{"formula": "Al at the fcc Ir Σ9 (221)[1-10] symmetric tilt GB", "case": "Ir substitutional site, 0.6 Å off the boundary plane, 1 solute/0.89 nm²", "xc": "r2SCAN", "remark": "this method missed its lab check", "E_seg relative to a substitutional site in bulk Ir (negative if bound) [eV]": 0.21}